Computed values

Ir(acac)(CO)2 adsorbed on the (211) surface of Ir precovered by O at 7.7 per nm², 1.82 nm² cell, acac: acetylacetonate by r2SCAN+rVV10//rev-vdW-DF2 (remark: the same calculation in rev-vdW-DF2 missed its lab check on clean surfaces; an adsorbed state may be short-lived; it may split as it lands) => binding energy to the surface (negative if bound) -2.25 eV, coverage-induced change in adsorption energy from the clean surface (positive if weaker) 2.84 eV
MeOH adsorbed on AlN(10-10), with one NH2 on each top Al and one H on each top N, non-dissociative adsorption, θ = 1.08 nm⁻² by RPBE-D3//r2SCAN+rVV10 (remark: not checked against measurements) => ΔE_ads (negative means binding) -0.54 eV
MoBr4 adsorbed on Mo-precovered (17.7 nm⁻²) Si-terminated Mo3Si(110), 1.35 nm² surface supercell by r2SCAN+rVV10//rev-vdW-DF2 (remark: the same calculation in rev-vdW-DF2 missed its lab check on clean surfaces; an adsorbed state may be short-lived; it may split as it lands) => binding energy to the surface (negative if bound) -7.75 eV
Mo(acac)3(ads) on Mo(110) at a precoverage of 14.3 Zn nm⁻², 1.75 nm² cell, acac: acetylacetonate by optB88-vdW//rev-vdW-DF2 (remark: the same calculation in rev-vdW-DF2 missed its lab check on clean surfaces) => binding energy to the surface (negative if bound) -0.90 eV
Pt(MeCp)Me3 adsorbed on Ge(100)-(2×1), with one Cl on each dimer atom, coverage 0.78 per nm², intact by r2SCAN+rVV10 (remark: not checked against measurements) => ΔE_ads (negative means binding) -0.51 eV
Si(OEt)4 adsorbed on a free monolayer of WSe2, non-dissociative adsorption, θ = 0.66 nm⁻² by r2SCAN+rVV10 (remark: not checked against measurements) => ΔE_ads (negative means binding) -0.71 eV
SiF4 adsorbed on fluorinated anatase TiO2(101), with 5.2 terminal F and 5.2 bridging F per nm², coverage 0.86 per nm², intact by HSE06-D3//r2SCAN+rVV10 (remark: not checked against measurements) => ΔE_ads (negative means binding) -0.29 eV
Al(CH3)2Cl adsorbate on the IrAl(110) slab with mixed Al–Ir termination and a pre-existing adlayer of 7.8 CH3 units per nm², 1.02 nm² surface supercell by optB88-vdW//rev-vdW-DF2 (remark: the same calculation in rev-vdW-DF2 missed its lab check on clean surfaces) => binding energy to the surface (negative if bound) -0.69 eV
Ru(acac)3 adsorbed on Ru(0001) precovered with 5.7 NH per nm², 1.59 nm² cell, acac: acetylacetonate by optB88-vdW//rev-vdW-DF2 (remark: the same calculation in rev-vdW-DF2 missed its lab check on clean surfaces) => binding energy to the surface (negative if bound) -2.08 eV, coverage-induced change in adsorption energy from the clean surface (positive if weaker) 1.00 eV
Si(OEt)4 adsorbed on fluorinated bixbyite In2O3(111), with 3.4 bridging F per nm², non-dissociative adsorption, θ = 0.56 nm⁻² by HSE06-D3//r2SCAN+rVV10 (remark: not checked against measurements; a bond of the surface opens) => ΔE_ads (negative means binding) -2.17 eV
atomic N adsorbed on 4H-SiC(000-1), with one H on each top C atom, 1.02 adsorbates per nm² by RPBE-D3//r2SCAN+rVV10 (remark: not checked against measurements; a bond of the surface opens) => ΔE_ads (negative means binding) -2.08 eV, binding energy relative to ½ N2 (negative = more stable than ½ N2) 2.98 eV
NiCp2 adsorbed on Si(111), with one H on each top Si atom, non-dissociative adsorption, θ = 0.87 nm⁻² by r2SCAN+rVV10 (remark: not checked against measurements) => ΔE_ads (negative means binding) -0.36 eV
SiH3N(CH3)2 adsorbed on Br-precovered (7.9 nm⁻²) Si-terminated TaSi2(10-12), 1.53 nm² surface supercell by rev-vdW-DF2 (remark: this method missed its lab check on clean surfaces; the surface itself rearranges; an adsorbed state may be short-lived; it may split as it lands; the layer has a lower arrangement that the search missed; may include a further rebuilding of the surface) => binding energy to the surface (negative if bound) -0.40 eV
WCl5 on clean GaAs(110), non-dissociative adsorption, θ = 0.74 nm⁻² by r2SCAN+rVV10 in VASP (remark: this method missed its lab check) => ΔE_ads (negative means binding) -1.75 eV
Zr(NMe2)4 adsorbed on bare Pt(111), coverage 0.94 per nm², intact by vdW-DF2 (remark: the same calculation in r2SCAN+rVV10 missed its lab check) => ΔE_ads (negative means binding) -2.55 eV
SiH3(NiPr2) adsorbed on bare β-Si3N4(0001), coverage 0.67 per nm², intact by RPBE-D3//r2SCAN+rVV10 (remark: not checked against measurements; the surface is metastable, as it has a lower form; at best metastable, as a reacted form is lower in r2SCAN+rVV10) => ΔE_ads (negative means binding) -1.41 eV
NH3 on Si-precovered (10.3 Si/nm²) Ru/Si-terminated CsCl-type RuSi(110), 0.97 nm² surface supercell by RPBE//rev-vdW-DF2 (remark: the same calculation in rev-vdW-DF2 missed its lab check on clean surfaces) => binding energy to the surface (negative if bound) -0.21 eV, coverage-induced change in adsorption energy from the clean surface (positive if weaker) 0.31 eV
bis(dimethylamino)dimethylsilane on bare copper (100), non-dissociative adsorption, θ = 0.99 nm⁻² by rev-vdW-DF2 (remark: the same calculation in r2SCAN+rVV10 missed its lab check) => ΔE_ads (negative means binding) -1.01 eV
MoCl5 on pristine rutile-type SnO2(110), non-dissociative adsorption, θ = 0.78 nm⁻² by r2SCAN+rVV10 (remark: not checked against measurements; the gap nearly closes, so it's sensitive to the cell and method; depends on the slab's thickness; at best metastable, as a reacted form is lower in r2SCAN+rVV10) => ΔE_ads (negative means binding) -2.20 eV
AlI(N(CH3)2)2 adsorbed on the Al-terminated (110) surface of D0₂₃ ZrAl3 by r2SCAN+rVV10//rev-vdW-DF2 (remark: the same calculation in rev-vdW-DF2 missed its lab check; some starts fell apart, so it may be short-lived) => binding energy to the surface (negative if bound) -3.26 eV, formation energy relative to Al(s), CH4(g), NH3(g), HI(g) and H2(g) -0.52 eV
NH on clean monoclinic HfO2(-111), non-dissociative adsorption, θ = 0.76 nm⁻² by rev-vdW-DF2//r2SCAN+rVV10 (remark: not checked against measurements) => ΔE_ads (negative means binding) -2.54 eV
SiH3Cl adsorbed on Ni/Si-terminated NiSi(111) precovered with 7.8 Ni per nm², 1.16 nm² cell by optB88-vdW//rev-vdW-DF2 (remark: the same calculation in rev-vdW-DF2 missed its lab check on clean surfaces; an adsorbed state may be short-lived; it may split as it lands) => binding energy to the surface (negative if bound) -1.33 eV
TiCl4 adsorbed on Al-terminated Al3Ti(110) precovered with 17.9 Ti per nm², 1.4 nm² cell by r2SCAN+rVV10//rev-vdW-DF2 (remark: the same calculation in rev-vdW-DF2 missed its lab check on clean surfaces; the surface itself rearranges; the program warned about an electronic state; it may split as it lands) => binding energy to the surface (negative if bound) -7.17 eV, coverage-induced change in adsorption energy from the clean surface (positive if weaker) -4.70 eV
Hf(NMe2)4 adsorbed on diamond(111), with one H on each top C atom, coverage 1.14 per nm², intact by HSE06-D3//r2SCAN+rVV10 (remark: not checked against measurements) => ΔE_ads (negative means binding) -0.80 eV